{"compound": "one adsorbed Au atom at a B-type step (triangular, {111}-like step face) on Au(111)", "method": "transition-state theory on RPBE with r2SCAN+rVV10's prefactor", "remark": "the same calculation in r2SCAN+rVV10 missed its lab check on barriers; only a scale, as the barrier is under 3 kT", "terrace diffusion hop rate per path at 250 °C [s⁻¹]": 1.6e+11, "terrace diffusion hop rate per path at 400 °C [s⁻¹]": 2.5e+11}
{"compound": "rs-MgO (16-f.u. supercell, 1 Mg replaced with Be)", "system": "film orientation: (111), biaxial strain: +1%, space group: Cm, No. 8", "method": "HSE06 on r2SCAN+rVV10 geometries", "remark": "not checked against measurements", "computed energy band gap [eV]": 6.3}
{"compound": "gaseous GeO2", "system": "name: germanium dioxide", "method": "ωB97M-V//ωB97X-D3(BJ)", "O 2p contribution to the hole orbital after ionisation without geometry relaxation [%]": 98, "r.m.s. radius of the orbital that loses an electron on vertical ionisation [Å]": 1.8}
{"compound": "bare Ru(0001)", "system": "reaction tBuCOOH → C5H9O2* + H* (by C-H scission; tBuCOOH = pivalic acid), 1.01 nm² cell, gas at 10 Pa", "method": "transition-state theory on optB88-vdW//r2SCAN+rVV10", "remark": "r2SCAN+rVV10 missed its lab check on sticking probabilities; assumes that the H is carried off; with estimated vibrations", "log10 of the site-normalised net rate (s⁻¹) at 150 °C, parallel reactions not considered": 1.7, "log10 of the site-normalised net rate (s⁻¹) at 250 °C, parallel reactions not considered": 1.4, "log10 of the site-normalised net rate (s⁻¹) at 350 °C, parallel reactions not considered": 1.1, "log10 of the site-normalised net rate (s⁻¹) at 450 °C, parallel reactions not considered": 1.0}
{"compound": "activated complex in the gas-phase reaction between MoOF₄ and SiCl(OSiH₃)₃ yielding MoOClF₃ and SiF(OSiH₃)₃", "system": "singlet path; second reactant: a molecular model of a chloride; surface modeled: silica", "method": "ωB97X-D3(BJ)", "breaking molybdenum–fluorine bond distance [Å]": 2.11, "Mo–F Mayer BO (bond being broken)": 0.33, "breaking silicon–chlorine bond distance [Å]": 2.29, "Si–Cl Mayer BO (bond being broken)": 0.60, "bond-forming Mo···Cl distance [Å]": 2.46, "Mayer bond order of the incipient Mo···Cl bond": 0.70}
{"compound": "single F-for-O substitution in an amorphous oxide with cation composition In:Ga:Zn = 2:1:3", "system": "local environment of the original O: three In–O bonds (2.10, 2.10, 2.26 Å), one Zn–O bond (2.17 Å)", "method": "HSE06", "remark": "a learned potential made the glass; not checked against measurements; one site in one model", "ΔE for filling V_O with ½F₂ (q = 0 → +1, E_F = E_CBM, negative if favorable) [eV]": -5.02, "ΔE for filling V_O with ½F₂ (q = +2 → +1, E_F = E_CBM, negative if favorable) [eV]": -4.15}
{"compound": "clean (100) surface of TiN", "system": "reaction imidazole → N2C3H3* + H* (by N-H scission, with the H going to the surface's N), cell footprint 1.16 nm²", "method": "r2SCAN+rVV10", "H-N distance of the bond formed in the reaction, in the product geometry [Å]": 1.03}
{"compound": "pair of neutral Li and Rh atoms in vacuum", "system": "energies in the center-of-mass system, classical scattering by the repulsive branch of the lowest state identified", "method": "scalar-relativistic CCSD(T)", "remark": "not checked against measurements", "σ_MT(E = 100 eV) [Å²]": 1.86, "σ_MT(E = 300 eV) [Å²]": 1.00, "σ_MT(E = 1000 eV) [Å²]": 0.444, "σ_MT(E = 3000 eV) [Å²]": 0.175}
{"compound": "gas-phase dissociative electron attachment e⁻ + CaMe2 → CaMe + CH3⁻", "method": "CCSD(T)//ωB97X-D3(BJ)", "remark": "not checked against measurements", "thermochemical threshold at 0 K [eV]": 2.14}
{"compound": "substitutional Mo at an inner N site in a freestanding MoSi₂N₄ monolayer", "method": "dielectric-dependent range-separated hybrid r2SCAN", "remark": "such values missed their lab check", "(2−/−) thermodynamic transition level above the valence band edge [eV]": 3.01, "(2−/−) thermodynamic transition level below the conduction band edge [eV]": -0.16, "(-1/-2) charge transition level relative to the vacuum level [eV]": -3.02}
{"compound": "gaseous GeMe3(OPh)", "system": "name: trimethyl(phenoxy)germane", "method": "ωB97M-V//ωB97X-D3(BJ)", "remark": "not checked against measurements", "vertical IE [eV]": 8.23, "adiabatic ionisation energy [eV]": 7.50}
{"compound": "4H-silicon carbide", "system": "boron interstitial, 4H polytype, charge +1, C3v symmetry, local vibrational mode: the highest of 2, mostly of atoms other than the defect's B, 2-fold degenerate, in a phonon gap", "method": "RPBE at r2SCAN's lattice", "remark": "its lab check passed, but had no case like this", "wave number within the harmonic approximation [1/cm]": 696}